Calculated properties

trigonal ordered ZnSe$_{0.5}$S$_{0.5}$ [P3m1], -1% [11$\bar{2}$0] uniaxial strain by r2SCAN+D3(BJ)-ATM => static dielectric constant 8.7
tetragonal ordered Sn$_{0.5}$Si$_{0.5}$O$_2$ [I$\bar{4}$] by PBE => static dielectric constant 5.1